* A15 Nb$_{3}$Te, geometry optimized at the r²SCAN level: DFT (PBEsol) v$_{F}$ (Fermi-surface average) 5.21 ×10⁵ m/s
* full-Heusler Ni$_{2}$ZrSn, geometry optimized at the r²SCAN level: DFT (PBEsol) v$_{F}$ (Fermi-surface average) 4.25 ×10⁵ m/s
* HgCd$_{2}$ in I4/mmm, no. 139, geometry optimized at the r²SCAN level: HSE06 hybrid DFT v$_{F}$ (Fermi-surface average) 15.4 ×10⁵ m/s
* ScRhSi in Pnma, no. 62, structure optimized with r2SCAN, axes chosen so that c > a > b: DFT (PBEsol) v$_{F}$ (Fermi-surface average) 3.46 ×10⁵ m/s
* SrAu5 in P6/mmm, r2SCAN structure: r2SCAN + SOC v$_{F}$ (Fermi-surface average) 8.97 ×10⁵ m/s
* V$_{2}$CAs MAX phase, geometry optimized at the r²SCAN level: DFT (PBEsol) v$_{F}$ (Fermi-surface average) 3.72 ×10⁵ m/s
* Ir2Al9 in P21/c, r2SCAN structure, axes a < b < c: r2SCAN + SOC v$_{F}$ (Fermi-surface average) 5.53 ×10⁵ m/s
* MgAl$_{2}$ in I4$_{1}$/amd, no. 141, geometry optimized at the r²SCAN level: DFT (PBEsol) v$_{F}$ (Fermi-surface average) 11.9 ×10⁵ m/s
* Sc$_{2}$Pt$_{3}$Si$_{2}$ in Pbam, no. 55, r²SCAN geometry, c < a < b setting: HSE06 hybrid DFT v$_{F}$ (Fermi-surface average) 4.07 ×10⁵ m/s
* LaNi$_{4}$B in P6/mmm, no. 191, geometry optimized at the r²SCAN level: r2SCAN + SOC v$_{F}$ (Fermi-surface average) 3.84 ×10⁵ m/s
* Zr$_{5}$Sn$_{3}$ in P6$_{3}$/mcm, no. 193, geometry optimized at the r²SCAN level: HSE06 hybrid DFT v$_{F}$ (Fermi-surface average) 4.28 ×10⁵ m/s
* YIrSi in Pnma, no. 62, structure optimized with r2SCAN, axes chosen so that c > a > b: LAK v$_{F}$ (Fermi-surface average) 3.95 ×10⁵ m/s
* YB$_{2}$C$_{2}$ in P4/mbm, no. 127, geometry optimized at the r²SCAN level: LAK v$_{F}$ (Fermi-surface average) 8.24 ×10⁵ m/s
* La$_{5}$Ni$_{2}$Al$_{3}$ in Cmcm, no. 63, r²SCAN geometry, b < c < a setting: DFT (PBEsol) v$_{F}$ (Fermi-surface average) 2.11 ×10⁵ m/s
* LiLaGe2 in Pnma, r2SCAN structure, axes b < a < c: DFT (PBEsol) v$_{F}$ (Fermi-surface average) 3.88 ×10⁵ m/s
* L21 Ni$_{2}$TiIn, geometry optimized at the r²SCAN level: r2SCAN + SOC (remark: the lattice has imaginary phonons at 295 K in one or more functionals) v$_{F}$ (Fermi-surface average) 3.25 ×10⁵ m/s